Calculated properties

formula & symmetry & case & functional & remark & net magnetic moment [μB/atom] \\
\hline
Mg2Co3Ga & #166 & (0001) in-plane biaxial strain of +2%, no out-of-plane cell relaxation & AM05 & - & 0.63 \\
Mn2SnSe4 & P2/m & - & DFT-HSE06 & - & 0.00 \\
HfV2S4 & #74 & - & DFT-PBEsol & - & 0.00 \\
Ba2SrRuO6 & #148 & - & PBEsol+SOC & not the ground state & 0.20 \\
Ta2Al3Co3 & #21 & - & DFT-PBEsol & - & 0.12 \\
Li2MoBr6 & #148 & - & DFT (LDA) & - & 0.22 \\
NbWMoO9 & #156 & - & DFT-r2SCAN & doubtful & 0.08 \\
CdHg2MnS4 & #8 & - & optB88-vdW & not the ground state & 0.62 \\